formula	space group	system	functional	result
TaNbN2	Pm	+2% biaxial strain in the (001) plane, other dimensions held	PET-OMAD-S (machine-learned potential)	elastic strain energy 19.56 meV atom⁻¹; average in-plane stress (σxx + σyy)/2 (tensile > 0) 14.12 GPa
cubic SZn	-	+1% [111] uniaxial strain	PET-MAD-S 1.6 (machine-learned potential)	elastic strain energy 0.693 meV atom⁻¹; uniaxial stress (+ tensile, − compressive) 1.155 GPa